Relaxed structures from a DFT study of these cases:
- an O vacancy with added F near the interface of SiO2 on the polar faces of GaN
- an O vacancy near the interface of SiO2 on the polar faces of GaN

They can include metastable forms and reference structures, such as a clean host or a free molecule. Learned potentials proposed many of the starting structures, and made any amorphous part.

A periodic cell (FGa79H6N75O72Si33, charge -1), relaxed in HSE06:
266
Lattice="11.4786 0 0 -0.4415 11.4701 0 0.483 -0.349 25.1699" pbc="T T T"
N 2.31 8.867 0.432
N 8.465 7.225 0.504
N 4.608 11.135 0.601
N 9.397 4.199 0.691
N 6.261 4.895 0.732
N 3.238 5.748 0.706
N 0.13 6.491 0.717
N 5.42 8.034 0.683
N 1.903 0.474 0.849
N 1.027 3.481 0.847
N 10.723 9.58 0.822
N 7.734 10.373 0.843
N 10.33 1.203 0.902
N 7.216 1.941 0.888
N 4.13 2.735 0.955
Ga 4.084 9.37 1.217
Ga 8.028 5.448 1.26
Ga 1.894 7.076 1.261
Ga 10.27 7.752 1.255
Ga 7.21 8.568 1.327
Ga 1.041 10.104 1.324
Ga 6.773 0.132 1.388
Ga 3.734 0.899 1.355
Ga 8.995 2.448 1.435
Ga 2.784 4.008 1.43
Ga 11.139 4.751 1.365
Ga 5.013 6.219 1.361
Ga 0.58 1.717 1.502
Ga 5.9 3.2 1.517
Ga 9.47 10.904 1.494
N 8.09 5.506 3.243
N 1.926 7.06 3.231
N 10.279 7.789 3.236
N 4.117 9.331 3.207
N 6.783 0.133 3.338
N 3.705 0.9 3.323
N 11.175 4.734 3.315
N 5.016 6.267 3.295
N 7.219 8.548 3.27
N 1.048 10.082 3.274
N 0.612 1.686 3.413
N 8.983 2.448 3.378
N 5.902 3.199 3.423
N 2.797 3.989 3.357
N 9.446 10.856 3.41
Ga 3.244 5.785 3.936
Ga 0.152 6.537 3.898
Ga 8.537 7.271 3.932
Ga 5.442 8.061 3.914
Ga 2.376 8.827 3.925
Ga 1.941 0.385 3.971
Ga 10.318 1.179 4.025
Ga 7.226 1.911 4.011
Ga 4.118 2.688 3.994
Ga 1.031 3.482 3.993
Ga 9.405 4.247 3.963
Ga 6.346 5.006 3.967
Ga 10.772 9.553 3.952
Ga 7.666 10.326 3.973
Ga 4.575 11.091 3.955
N 1.937 0.381 5.914
N 7.23 1.919 5.94
N 4.131 2.694 5.931
N 1.042 3.465 5.915
N 9.415 4.239 5.906
N 6.35 5.002 5.904
N 3.267 5.776 5.87
N 0.176 6.536 5.859
N 8.551 7.277 5.888
N 5.469 8.054 5.872
N 2.391 8.836 5.872
N 10.793 9.566 5.896
N 7.681 10.325 5.919
N 4.592 11.096 5.902
N 10.332 1.164 5.957
Ga 5.912 3.216 6.55
Ga 2.805 4 6.527
Ga 11.196 4.747 6.511
Ga 5.029 6.272 6.547
Ga 1.955 7.055 6.511
Ga 10.32 7.799 6.532
Ga 6.799 0.131 6.568
Ga 3.699 0.893 6.551
Ga 0.635 1.672 6.572
Ga 8.998 2.443 6.559
Ga 8.098 5.505 6.577
Ga 7.23 8.547 6.561
Ga 4.152 9.318 6.557
Ga 1.065 10.079 6.593
Ga 9.462 10.827 6.554
N 2.8 4.013 8.447
N 11.202 4.742 8.435
N 1.994 7.069 8.434
N 6.824 0.135 8.51
N 3.708 0.894 8.484
N 0.66 1.67 8.513
N 9.006 2.43 8.486
N 5.92 3.219 8.49
N 8.09 5.493 8.532
N 5.048 6.258 8.489
N 10.325 7.803 8.477
N 7.25 8.542 8.52
N 4.182 9.318 8.496
N 9.49 10.811 8.492
N 1.079 10.077 8.56
Ga 4.116 2.72 9.035
Ga 0.228 6.536 9.004
Ga 10.351 1.144 9.101
Ga 7.237 1.936 9.138
Ga 1.051 3.486 9.123
Ga 9.45 4.217 9.108
Ga 3.277 5.775 9.144
Ga 8.583 7.263 9.149
Ga 7.728 10.337 9.142
Ga 4.603 11.105 9.146
Ga 1.97 0.393 9.22
Ga 6.316 4.982 9.227
Ga 5.471 8.025 9.174
Ga 2.439 8.815 9.21
Ga 10.798 9.554 9.227
N 4.067 2.761 10.914
N 0.294 6.548 10.872
N 10.36 1.119 10.987
N 9.452 4.211 11.027
N 7.229 1.949 11.092
N 1.013 3.519 11.064
N 3.303 5.78 11.055
N 8.6 7.234 11.149
N 5.521 7.995 11.12
N 2.518 8.83 11.149
N 7.767 10.32 11.093
N 4.619 11.155 11.07
N 2.009 0.402 11.227
N 6.281 4.939 11.244
N 10.822 9.495 11.233
Ga 11.195 4.853 11.589
Ga 7.281 8.54 11.574
Ga 6.854 0.157 11.682
Ga 3.813 1.027 11.661
Ga 0.613 1.714 11.693
Ga 9.046 2.415 11.659
Ga 5.789 3.096 11.703
Ga 2.791 4.023 11.728
Ga 8.096 5.405 11.743
Ga 10.433 7.618 11.662
Ga 1.99 7.029 11.768
Ga 9.524 10.864 11.832
Ga 4.965 6.27 11.927
Ga 4.273 9.361 11.901
Ga 1.153 10.031 11.865
O 10.678 6.002 13.078
O 4.903 2.013 13.186
H 2.81 3.97 13.256
H 1.764 6.836 13.271
O 9.168 2.208 13.431
O 0.341 1.77 13.461
O 8.223 5.275 13.534
O 6.387 11.254 13.452
F 6.924 8.721 13.609
O 1.238 9.599 13.628
O 9.664 11.207 13.622
O 4.728 6.457 13.771
Si 5.696 9.878 13.858
Si 10.37 1.292 14.029
Si 9.623 5.569 14.253
Si 4.882 2.382 14.785
O 6.007 3.56 14.917
Si 2.115 9.42 14.94
O 3.074 8.11 14.973
O 10.119 4.34 15.146
Si 3.841 6.684 15.108
O 3.033 10.769 15.083
O 9.515 6.874 15.226
O 3.441 2.913 15.282
O 2.747 5.479 15.295
O 5.436 9.949 15.452
O 10.461 1.7 15.616
O 5.251 1.101 15.705
O 0.924 3.526 15.856
Si 2.449 4.017 15.931
O 7.291 5.792 15.996
Si 4.346 11.047 15.985
Si 10.835 3.214 16.058
Si 6.719 4.266 16.186
O 1.239 9.344 16.278
Si 8.423 6.903 16.404
O 4.693 6.745 16.54
O 8.008 8.461 16.638
O 7.847 3.271 16.748
O 10.289 9.86 16.909
O 5.577 4.422 17.327
O 2.718 4.11 17.504
Si 0.284 9.538 17.523
Si 8.799 9.602 17.481
O 4.072 10.776 17.537
O 10.283 3.345 17.601
O 7.874 10.919 17.657
O 9.029 6.421 17.828
Si 5.201 5.912 17.856
Si 8.74 3.175 18.098
O 0.321 8.158 18.388
O 0.803 10.762 18.479
O 6.536 6.428 18.674
O 8.463 1.777 18.849
Si 2.706 4.848 18.914
Si 4.749 -0.18 19.049
Si 7.869 0.289 18.99
O 4.027 5.793 18.965
Si 8.062 5.949 19.046
O 9.131 9.135 19.002
O 8.254 4.34 19.13
O 1.4 5.784 19.133
O 6.283 0.275 19.171
O 3.87 1.159 19.275
Si 0.904 7.252 19.593
Si 1.076 -0.19 20.015
O 2.761 3.633 19.967
O 3.908 10.051 20.031
O 2.199 7.992 20.214
O 1.546 1.338 20.295
Si 3.007 2.079 20.297
Si 9.296 10.061 20.323
O 8.019 11.043 20.329
O 8.549 6.602 20.434
O 10.561 11.063 20.383
O 11.188 7.045 20.686
Si 2.756 9.332 20.924
O 1.522 10.373 21.013
Si 9.717 7.328 21.284
O 9.443 8.92 21.443
O 3.875 2.166 21.659
O 5.342 0.056 22.33
O 3.185 8.907 22.435
Si 4.801 1.488 22.782
O 9.614 6.746 22.812
O 5.707 8.978 23.405
O 6.013 2.269 23.528
O 4.938 4.519 23.478
O 11.059 4.613 23.529
O 1.105 7.659 23.537
O 9.808 2.242 23.608
O 8.367 4.404 23.629
O 2.341 5.063 23.554
O 1.132 1.188 23.736
O 6.967 6.581 23.657
O 7.793 -0.237 23.805
O 4.271 6.939 23.807
Si 2.284 8.702 23.787
O 8.308 8.653 23.827
Ga 5.604 10.722 23.774
O 9.912 10.662 23.823
Ga 0.772 5.902 23.93
Si 8.516 7.07 23.946
O 1.662 10.21 23.872
O 3.702 1.043 23.952
Si 9.801 3.778 24.04
Ga 6.605 4.016 23.951
Ga 10.867 0.899 24.104
Si 3.788 5.405 24.083
Si 5.734 7.581 24.088
Si 8.45 10.182 24.249
Si 2.322 0.284 24.268
H 7.68 1.551 25.034
H 1.518 3.073 24.996
H 11.153 9.349 24.978
H 4.693 2.397 25.111
